DFT results

1. Fe3Co3Ni2 [P4mm]: r2SCAN computed band gap 0.0 eV
2. Co3PtPdNi7 [Pmmm]: PBEsol+SOC computed band gap 0.0 eV
3. AgCo3CuAl3 [P4mm]: PBEsol net magnetization 0.4 μB per atom
4. VO [P-62m]: r²SCAN+SOC largest orbital moment magnitude on any atom 0.033 μ_B
5. Nb2Sn3S10 [C2/m]: r²SCAN+D3(BJ) formation energy per atom -0.8 eV atom⁻¹
6. MgPbSnTe3 [P3m1]: r2SCAN computed band gap 0.3 eV
7. RhBiSe [P2_13]: HSE06 computed band gap 0.7 eV
8. K2BaMnV2O8 [P-3m1]: PBEsol+U net magnetization 0.4 μB per atom
9. GeF4 [I-43m]: HSE06+BSE lowest direct exciton binding energy 3.853 eV, lowest bright exciton energy 5.318 eV, n(589 nm) with excitonic effects 1.396
10. Mn5In2Al [I4/mmm]: LDA (remark: doubtful: it includes the strain energy of another functional's geometry) formation energy per atom 0.2 eV atom⁻¹
11. C4H10NO5Re [Pca2_1], 0.5 GPa: HSE06+D3 computed direct gap E_g,dir 5.281 eV
12. CO2 [Pbcn], 1.5 GPa: LDA wavenumber of the lowest-lying optical phonon at the Brillouin zone centre (negative if imaginary) 42.87 cm-1
13. elpasolite Cs2KCrF6: DD-r²SCANH computed band gap 10.0 eV
14. Rb2AgLaCl6 [Fm-3m], +0.75% biaxial strain in the (110) plane: PBEsol+D3 computed band gap 3.3 eV
15. tetragonal CHN [I4mm], 0.5 GPa: rVV10 wavenumber of the lowest-lying optical phonon at the Brillouin zone centre (negative if imaginary) 234.2 cm-1
16. Ti2Ru5 [R-3m]: PET-OMAD-S (machine-learned potential) V/N 14 Å³/atom
17. Fe5Al [C2/m], spins ferromagnetic: PBEsol V/N 11 Å³/atom
18. Mg3YTe4 [Cmmm]: PBEsol formation energy per atom -0.9 eV atom⁻¹
19. Cu2MnO2F [P-1]: PBE+U net magnetization 0.7 μB per atom
20. Nb2NiPt [P2/m]: CHGNet 0.3.0 (machine-learned potential) (remark: doubtful: this method may have relaxed the cell to another structure than the given one) V/N 16 Å³/atom
21. Ca2Cu2ZnO2S2 [I4/mmm]: MACE-MPA-0 (machine-learned potential) wavenumber of the lowest-lying optical phonon at the Brillouin zone centre (negative if imaginary) -44.27 cm-1
22. LiTiPtGa [F-43m]: PBEsol formation energy per atom -0.8 eV atom⁻¹
23. FeCuSi [Cmcm], 4 GPa: r2SCAN electronic density of states near the Fermi level (within about 0.4 eV) 0.412 states/eV per atom, max. atomic spin moment m_s 2.341 μ_B
24. ordered Sn0.5Si2.5N4 [Pm], +2.25% [010]/[001] shear strain: HSE06 computed direct gap E_g,dir 4.819 eV, median photon energy of the optical transitions 11.13 eV, strain energy 1.641 meV/atom, shear stress 2.069 GPa
25. RbInS2 [R-3m]: HSE06 computed band gap 2.9 eV
26. SrPb4Se4S [Immm]: r2SCAN V/N 29 Å³/atom
27. ordered Al0.6In0.4N [Immm], same cell size and shape as Sc3In2N5: HSE03 computed direct gap E_g,dir 1.748 eV
28. Mg2CrTaN4 [P2/m], uniaxial strain ε = +1.5% along [100]: TASK net magnetization 0.0 μB per atom
29. W2Fe3Si [P6_3/mmc], up-up-down magnetic order: r2SCAN (remark: doubtful) energy relative to the FM-initialized state 274.7 meV per Fe atom
30. Sn6H16O4P2 [P-1], -0.75% equibiaxial strain in (100): HSE06+D3 average electron effective mass 0.56 m_0
31. Sr2Al3GaSe8 [Pm], on the lattice of Ba2Al3GaSe8: N12 computed direct gap E_g,dir 2.772 eV
32. Ta2Ni3PdAu2 [I2_12_12_1]: SevenNet-l3i5 (machine-learned potential) highest Γ-point phonon frequency of the simulation cell 213.9 cm-1, relative energy E_rel (reference: C222 ordering) -18.75 meV/atom